HSE06 ΔSCF on r2SCAN+rVV10 geometries predicts that a surface O atom (bonded to H and Si, and to Hf of the adsorbate; 0.1 Å above the adsorbate-free surface's top heavy atom) beside the adsorbed product of the step O-Hf(C5H5)(NMe2)2* + H → O-Hf(C5H5)(NMe2)* + HNMe2 (earlier: HfCp(NMe2)3 binds at O-H and loses NMe2 as HNMe2) on hydroxylated α-cristobalite SiO2(101) (single silanols, 4.9 OH/nm²) (at a coverage of 0.61/nm²) (remark: its lab check passed, but had no case like this; the product may have lower forms; less sure, as electrons probably drifted into a level that the hole pulls down) has an O 1s binding energy (referenced to the vacuum level of the adsorbate-free surface, calibrated to one measured line) of 539.11 eV and an oxygen 1s core-electron binding energy shift (ΔCEBE) from the same level in the substrate of 1.16 eV.